With rVV10, we obtain for a neutral As-on-Ga antisite (next to 3 As and 1 Sb) in Ga3AsSb2 (P3m1) (24-atom cell, from the pure elements) (remark: doubtful: it includes the strain energy of another functional's geometry) an E_form of 1.40 eV.
With SevenNet-0 (machine-learned potential), we obtain for a neutral vacancy on the Se sublattice (next to 1 Hf and 2 Ti) in monoclinic Hf2TiSe6 (C2/m, no. 12) (27 atoms per supercell, pure elements as reference) (remark: doubtful: it includes the strain energy of another functional's geometry) an E_form of 1.79 eV.
With r2SCAN+rVV10, we obtain for a neutral O interstitial in HfZr2S6 (P-3m1) (36-atom cell, from the pure elements) (remark: doubtful: it includes the strain energy of another functional's geometry) an E_form of -1.20 eV.
Calculations on a neutral S-on-Te antisite defect in a sheet of HfSTe (+2% equibiaxial in-plane strain on a 36-atom cell, with the pure elements as reservoirs) with DFT (PBEsol) (remark: doubtful: it includes the strain energy of another functional's geometry) yield an E_form of -1.20 eV.